Computed values

formula & symmetry & case & functional & result \\
\hline
Zr5Nb3N8 & Im-3m & - & r²SCAN & formation energy -1.63 eV per atom \\
Cs3(PF6)Te & P4/mbm & - & r2SCAN+rVV10 & magnetic moment 0.00 μB per atom \\
Cu$_{16}$MnB$_{15}$S$_{32}$ & P$\bar{4}$ & - & r2SCANh & calculated band gap 0.00 eV \\
LiGdSi2N4 & I-4 & - & r²SCAN & formation energy -1.40 eV per atom \\
Ca$_{5}$Pt$_{3}$(001) & I4/mcm & - & r²SCAN & work function 3.14 eV \\
Zr$_{20}$Cd$_{7}$Ga$_{5}$N$_{12}$(0001) & P3m1 & - & r²SCAN & surface energy 0.82 J/m² \\
La$_{6}$Rh$_{5}$ & P$\bar{3}$1c & - & r²SCAN & shear modulus 20 GPa; Young's modulus 55 GPa \\
tetragonal LaVO4 & I41/amd & - & r²SCAN & electronic permittivity by r2SCAN 3.91 \\
Cs$_{5}$La$_{6}$CuSe$_{12}$ & P321 & - & r2SCAN+rVV10 & shear modulus 15 GPa; Young's modulus 38 GPa \\
CsHf$_{6}$Zr$_{3}$N$_{12}$ & C2/m & - & r²SCAN & calculated band gap 0.00 eV \\
irarsite (IrAsS) & P2$_{1}$3 & - & HSE06 & calculated least direct gap 2.91 eV; calculated band gap with spin-orbit coupling 2.34 eV \\
AgCuZnSiTe$_{4}$ & I$\bar{4}$ & H$_{i}$ defect & r2SCAN, against HSE06's band edges & defect's donor level, below the conduction-band bottom 1.06 eV; defect's acceptor level, above the valence-band top 0.53 eV; defect's deepest level, from the nearer band edge 0.53 eV; formation energy of interstitial H⁺ at the valence-band top 1.29 eV \\
NaCaScGeO5 & Cmme & - & r²SCAN & shear modulus 53 GPa; Young's modulus 136 GPa \\
LiMg2AlTeSe3 & R-3m & - & r2SCAN+rVV10 & mean surface energy of the equilibrium shape 0.31 J/m²; share of the equilibrium shape on its main form of face 67 %; flatness of the equilibrium shape 3.59; elongation of the equilibrium shape 1; sphericity of the equilibrium shape 0.69; formation energy of a 5 nm particle -1.102 eV per atom \\
GdMg11Si12O36 & Pmm2 & - & r²SCAN & formation energy -2.78 eV per atom \\
nickel monophosphide (NiP) & Cmc2$_{1}$ & - & r²SCAN & bulk modulus 167 GPa \\